Computed values

cubic RhAgRbKF₆ (F4̄3m)
functional: PBEsol
remark: doubtful: the cell and its end members may not have kept one structure
mixing enthalpy with respect to Fm3̄m Rb₂AgRhF₆ and Fm3̄m K₂AgRhF₆: 0.402 meV atom⁻¹